With MACE-MPA-0 (machine-learned potential), we obtain for Sc3Pt2Al (Immm, #71) (-3% isotropic strain within the (001) plane) a lowest optical phonon at the zone centre (negative if imaginary) of 58.87 cm⁻¹.
With GGA-PBEsol, we obtain for ε-titanium monoxide a resistivity times mean free path, ρλ (along c) of 49.48 10⁻¹⁶ Ω m².
Calculations on Sr3CaSe8 (P2, #3) (uniaxial strain ε = +1.6% along [001]) with r²SCAN (remark: without LO-TO splitting) yield a top optical phonon of 249 cm⁻¹.
With HISS, we obtain for Ge6SiC (P3m1, #156) (-0.75% isotropic strain within the (0001) plane) a volume of 19.1 Å³ per atom.
Calculations on LaIrZn (P-6m2, #187) (uniaxial strain ε = +0.8% along [1-100]) with r2SCAN+SOC yield a calculated band gap of 0.00 eV.
Calculations on CaNiGa2 (Cmcm, #63) with GGA-PBEsol yield an electron-phonon coupling constant λ of 0.379 and an electrons' mean free path at 300 K of 7.434 nm.
With r²SCAN, we obtain for HgMg3Se4 (Amm2) a calculated band gap of 1.48 eV.
Calculations on CdZnSe2 (I-42d, #122) with r²SCAN yield a volume of 25.6 Å³ per atom.
Calculations on NiPdZn2As2 (P-4m2, #115) with HSE yield a volume of 16.1 Å³ per atom.
Calculations on Ti2AgAl3 (R-3m) with TM yield a density of states within about 0.2 eV of the Fermi level of 0.793 states/eV per atom, a spin polarisation near the Fermi level of -18.10 % and a largest spin moment on one atom of 0.391 μB.
With rVV10, we obtain for Se (R-3) an energy relative to the P3121 structure of 50.52 meV/atom.
Calculations on In4Al3Sb6As (R3m, #160) with HSE (remark: doubtful: the gap is so narrow that the bands may be inverted) yield a hole mass (harmonic mean over directions) of 0.125 m_e.
Calculations on In5P2As3 (R3m, #160) with GGA-PBEsol (remark: without LO-TO splitting) yield a top optical phonon of 317 cm⁻¹.
With r²SCAN, we obtain for Hf2CS (R-3m) (on the lattice of Hf2CSe) (remark: doubtful) a Drude plasma energy (along c) of 0.999 eV, a resistivity times mean free path, ρλ (mean over directions) of 23.17 10⁻¹⁶ Ω m² and a resistivity times mean free path, ρλ (along c) of 183.7 10⁻¹⁶ Ω m².
Calculations on Ag2AlBO4 (I-4, #82) with vdW-DF3-opt2 yield a mean electron mass of 0.37 electron masses.
With PET-OMat-S (machine-learned potential), we obtain for Zn3SSeTe (Imm2, #44) a bulk modulus of 54 GPa.